Computed values

Task: estimate the HSE06 on r2SCAN+rVV10 geometries result for monoclinic ZrO2, space group P21/c, with Y on 6.25% and V on 6.25% of cation sites (zero stress, one Zr28Y2V2O64 special quasirandom structure (SQS)) (remark: not checked against measurements).
Answer: ΔE relative to the polar Pca2_1 phase -47.3 meV per formula unit

Q: What does ωB97M-V/SMD//B3LYP-D4 give for the reaction Si(SiH3)F2-SiH3 + F⁻ (Si-Si cleavage, aqueous, Si cluster model) (with 4 extra explicit water molecules and 1 M etchant, via an associative route) (remark: this method missed its lab check)?
A: The electronic energy change on forming the reactant complex from the isolated reactants is -42.0 kJ mol⁻¹, the electronic energy of the first intermediate (adduct) relative to the separated reactants is -82.1 kJ mol⁻¹, the relative electronic energy of the second intermediate (bond cleaved, new group at the center, separated reactants set to zero) is -17.5 kJ mol⁻¹, the electronic energy of the third transition state relative to the separated reactants (Si-O forms and 2 H transfers) is 1.9 kJ/mol and the ΔE_elec of the product complex vs. separated reactants is -192.8 kJ mol⁻¹.

Q: What does r2SCAN+rVV10 give for a stepped Ag(100) surface with a single In adatom at a close-packed step?
A: The d(Ag)_min at the bottom of the step is 2.85 Å, the Bader net atomic charge at the bottom of the step is 0.35 e and the size of the Hirshfeld local spin moment at the step foot is 0.00 μ_B.

Task: estimate the r2SCAN molecular dynamics result for the recoil ejection of ZnCl from the surface of ZnO(10-10) (wurtzite), bare then modified, O ⟶ 2 Cl at 0.7 nm⁻² (one trajectory at a recoil energy of 7.225 eV, collective outward-normal kick to ZnCl including bridging ligands, 2 Zn-O, 1 Zn-Cl and 1 Cl-Zn surface bonds, Zn 1.71 Å below the highest atom, 1.34 nm² cell, 0 K, departing species defined as the kicked atoms and any ligands hanging on them, excluding any that split off) (remark: may be off, as the trajectory didn't conserve energy well).
Answer: spin moment integrated in the departing fragment's atomic spheres at 202.6 fs 0.00 μ_B and spin moment integrated in the departing fragment's atomic spheres at 271.6 fs 0.00 μ_B

Q: What does LDA give for tetragonal (P42/nmc) ZrO2 with C on 3.12% of the anion sites and compensating vacancies on 3.12% of the O sites (stress-free, Zr32C2O60 cell) (remark: not checked against measurements)?
A: The shortest pseudocubic lattice parameter is 5.043 Å, the intermediate edge length of the pseudocubic cell is 5.050 Å and the pseudocubic long-axis length is 5.079 Å.

Task: estimate the HSE06 on r2SCAN geometries result for an O atom (bonded to 3 Ga; to 4 Ga without the defect; 2.69 Å from the defect) at interstitial H (charge +1; as a hydroxyl; nearest metals Ga at 2.4 Å, Ga at 2.6 Å, Zn at 2.6 Å, Ga at 2.6 Å and Zn at 3.2 Å) in amorphous Ga-Zn-O with Ga:Zn = 2:1 (remark: such values missed their lab check; a learned potential made the glass).
Answer: electric quadrupole coupling constant C_Q of the O-17 nucleus 4.18 MHz

Q: What does harmonic transition-state theory on RPBE//rev-vdW-DF2 give for N2H4(ads) → 2 NH2(ads) on Rh(211) with 5.6 preadsorbed Cl atoms per nm² (1.07 nm² surface supercell) (remark: any barrier to entering the layer is left out)?
A: The log10 of the probability of reaction per impinging gas molecule at 300 °C, provided the layer does not block it is -2.1.

Q: What does rev-vdW-DF2 give for MoCl4 adsorbed on Mo(321) precovered with 7.2 CO per nm² (1.11 nm² cell) (remark: this method missed its lab check on clean surfaces; the layer rearranges into a higher form than its reference, and a lower one may exist)?
A: The E_ads (negative if bound) is -3.91 eV.

Task: estimate the HSE06 result for an Al_Ga-Fe_Ga pair in wurtzite gallium mononitride (charge 0, spin 5/2, about C1 symmetry, nucleus: Fe with 4 N at 1.96 to 1.97 Å, part of the defect and with the most spin).
Answer: net unpaired spin inside the atomic Voronoi polyhedron 4.138 electrons, s-orbital spin population in the atom's PAW sphere 0.017 electrons, p contribution to the site's PAW-sphere spin magnetisation 0.091 electrons and d-orbital spin population in the atom's PAW sphere 3.937 electrons

Q: What does HISS give for Au on Ti's site in rutile TiO2 [P42/mnm] (net spin 0 μB at charge +1 and 1 μB at charge 0) (remark: one charge is never the lowest (negative U); depends on the cell's size; a lower state was found; such values missed their lab check)?
A: The vertical emission energy for recombination of a conduction band electron with the defect in charge state +1 is 0.75 eV and the vertical photoionisation energy for electron release from charge state 0 is 3.20 eV.

Q: What does r2SCAN+rVV10 give for Mn at the CSL interface of Mo(110) with two graphene layers (one solute per 1.12 nm² of interface, 16:22 surface-cell match, rotation angle 6.2°, graphene under -0.1% and -2.6% in-plane strain) (remark: not checked against measurements; an idealized interface, with no sites tried inside the graphene)?
A: The free-surface segregation energy of a solute from a substitutional site in bulk Mo to the Mo fracture surface (negative if bound) is -0.69 eV.

Q: What does harmonic transition-state theory on RPBE//rev-vdW-DF2 give for CO* → C* + O* on mixed Al/Co-terminated CoAl(110) with 6.6 CO/nm² preadsorbed (0.91 nm² surface supercell) (remark: the layer rearranges into a higher form than its reference, and a lower one may exist)?
A: The log10 of the forward rate coefficient in s⁻¹ at 200 °C is -11.1, the log10 of the forward rate coefficient in s⁻¹ at 300 °C is -7.0, the log10 of the forward rate coefficient in s⁻¹ at 400 °C is -4.2 and the log10 of the backward rate constant in site⁻¹ s⁻¹ at 300 °C and unit coverages is -3.1.

Task: estimate the PBE0-D3(BJ)//ωB97X-D3(BJ) result for the gas-phase protolysis Ir(acac)(cod) + CH3CH(CH3)OH → Ir(CH3CH(CH3)O)(cod) + Hacac (Hacac: acetylacetone (enol), acac: acetylacetonate, cod: 1,5-cyclooctadiene) (remark: the same calculation in ωB97M-V missed its lab check on transition metals' reaction enthalpies).
Answer: heat of reaction ΔH at 298 K 128.8 kJ mol⁻¹

Q: What does B3LYP-D4/C-PCM give for the first transition state in the aqueous cleavage of the Si-O bond of Si(OH)3-OGa(OH)2(H2O) (a cluster model of a silicate of Ga) by HF with H3O⁺ (3 further explicit waters, etchant at 1 mol/L, its parts already together, associative path; at this point: Si-F forms)?
A: The Si–O(leaving group) distance is 1.627 Å, the abs(ν_imag) is 138 cm^-1, the bond-forming Si–F distance is 2.054 Å and the angle between the incoming and leaving groups at the reaction center is 87 °.

Task: estimate the r2SCAN result for an O atom (bonded to 1 In and 2 Ga; 3.06 Å from the defect) at an O vacancy (charge 0; the missing O was bonded to 2 Ga and 1 Zn; nearest metals Ga at 1.5 Å, Zn at 1.8 Å, In at 2.5 Å, Ga at 3.0 Å and Zn at 3.2 Å) in non-crystalline In–Ga–Zn oxide with [In]:[Ga]:[Zn] = 2:3:1 (remark: not checked against measurements; a learned potential made the glass; with the core hole its sign may differ).
Answer: initial-state contribution to the O 1s binding energy shift from the average over O atoms in the defect-free film -0.60 eV and initial-state O 1s core-level binding energy shift relative to the same atom in the defect-free structure -0.37 eV

Task: estimate the LAK on r2SCAN geometries result for a Zn atom (bonded to 5 O at 2.02 to 2.16 Å) in amorphous Ga-Zn-O with Ga:Zn = 5:1 (pristine, quenched model 7) (remark: such values missed their lab check; a learned potential made the glass).
Answer: ⁶⁷Zn quadrupole coupling constant (C_Q) 26.0 MHz